Simulation summary

Q: What does r²SCAN give for rhombohedral CrCsTe₂ [R-3m]?
A: The holes' distance to the next band at their edge is 0.00 eV, the electrons' least distance to the next band, among the states near their edge is 0.55 eV and the holes' least distance to the next band, among the states near their edge is 0.00 eV.

Task: estimate the r²SCAN result for trigonal Ag₂BaMgO₈V₂ [P-3].
Answer: holes' distance to the next band at their edge 0.05 eV, electrons' least distance to the next band, among the states near their edge 0.00 eV and holes' least distance to the next band, among the states near their edge 0.00 eV

Q: What does a calculation of effective masses (r²SCAN on HSE06's structure, without spin-orbit coupling) give for tetragonal Ba₄S₅Sn [I4/mmm]?
A: The holes' distance to the next band at their edge is 1.35 eV, the electrons' least distance to the next band, among the states near their edge is 0.89 eV, the holes' least distance to the next band, among the states near their edge is 1.23 eV and the mean mass of the heavier carrier in r2SCAN is 0.30 mₑ.

Task: estimate the r²SCAN result for rhombohedral AlGeSe [R-3m].
Answer: holes' distance to the next band at their edge 0.00 eV, electrons' least distance to the next band, among the states near their edge 0.18 eV, holes' least distance to the next band, among the states near their edge 0.00 eV and mean electron mass within the layers in r2SCAN 0.48 mₑ

Task: estimate the r²SCAN result for orthorhombic AgLa₄LiO₈ [Cmmm].
Answer: holes' distance to the next band at their edge 0.02 eV, electrons' least distance to the next band, among the states near their edge 3.62 eV, holes' least distance to the next band, among the states near their edge 0.00 eV, distance from the electrons' edge to the other spin's 0.00 eV and distance from the holes' edge to the other spin's 0.00 eV

Task: estimate the r²SCAN+rVV10 result for layered perovskite O₄Sr₂Ti.
Answer: holes' distance to the next band at their edge 0.22 eV, electrons' least distance to the next band, among the states near their edge 0.75 eV and holes' least distance to the next band, among the states near their edge 0.12 eV

Task: estimate the r²SCAN result for tetragonal CaLi₂O₇Ta₂ [I4/mmm].
Answer: holes' distance to the next band at their edge 0.12 eV, electrons' least distance to the next band, among the states near their edge 0.12 eV and holes' least distance to the next band, among the states near their edge 0.00 eV

Task: estimate the r²SCAN+rVV10 result for Sn3OS2 [Cmcm].
Answer: holes' distance to the next band at their edge 0.82 eV, electrons' least distance to the next band, among the states near their edge 0.81 eV, holes' least distance to the next band, among the states near their edge 0.54 eV and mean hole mass within the layers 0.24 mₑ

Q: What does r²SCAN give for trigonal AlBeN₃W [P3m1]?
A: The holes' distance to the next band at their edge is 2.03 eV, the electrons' least distance to the next band, among the states near their edge is 2.62 eV and the holes' least distance to the next band, among the states near their edge is 1.93 eV.

Q: What does r²SCAN give for tetragonal Ba₂F₂Mn₂PSb [P4mm]?
A: The holes' distance to the next band at their edge is 0.00 eV, the electrons' least distance to the next band, among the states near their edge is 0.00 eV and the holes' least distance to the next band, among the states near their edge is 0.00 eV.

Q: What does r²SCAN+rVV10 give for rhombohedral Cl₅CuLi₄ [R3m]?
A: The holes' distance to the next band at their edge is 0.00 eV, the electrons' least distance to the next band, among the states near their edge is 1.27 eV, the holes' least distance to the next band, among the states near their edge is 0.00 eV, the distance from the electrons' edge to the other spin's is 0.00 eV and the distance from the holes' edge to the other spin's is 0.00 eV.

Task: estimate the r²SCAN+rVV10 result for Cs3Mn2GeCl9 [Amm2].
Answer: holes' distance to the next band at their edge 1.44 eV, electrons' least distance to the next band, among the states near their edge 0.00 eV, holes' least distance to the next band, among the states near their edge 1.32 eV, distance from the electrons' edge to the other spin's 0.00 eV and distance from the holes' edge to the other spin's 0.00 eV

Q: What does r²SCAN give for BaMnSbF [P4/nmm]?
A: The holes' distance to the next band at their edge is 0.00 eV, the electrons' least distance to the next band, among the states near their edge is 0.00 eV and the holes' least distance to the next band, among the states near their edge is 0.00 eV.

Q: What does r²SCAN+rVV10 give for monoclinic CrKSe₄Sn [Pm]?
A: The holes' distance to the next band at their edge is 0.06 eV, the electrons' least distance to the next band, among the states near their edge is 1.13 eV and the holes' least distance to the next band, among the states near their edge is 0.00 eV.

Task: estimate the r²SCAN+rVV10 result for tetragonal Br₅CsSn₂ [I4/mcm].
Answer: holes' distance to the next band at their edge 0.27 eV, electrons' least distance to the next band, among the states near their edge 0.45 eV and holes' least distance to the next band, among the states near their edge 0.00 eV

Q: What does a calculation of effective masses (r²SCAN on HSE06's structure, without spin-orbit coupling) give for LiCa2Ta3O10 [I-4m2]?
A: The holes' distance to the next band at their edge is 0.03 eV, the electrons' least distance to the next band, among the states near their edge is 0.18 eV and the holes' least distance to the next band, among the states near their edge is 0.00 eV.